First-principles data

[HSE06 without dispersion (on r²SCAN+rVV10's structures)] triclinic Sc3Zr3Si2P4S24Cl (P1, no. 1), scheme: MBD-FI, parts: chains: chain–chain binding energy at the plain HSE06 level (no dispersion) = -46 meV/Å
[HSE06 without dispersion (on r²SCAN+rVV10's structures)] monoclinic Zr2P4O11F6 (P21/m, no. 11), scheme: MBD-FI, parts: chains: chain–chain binding energy at the plain HSE06 level (no dispersion) = -132 meV/Å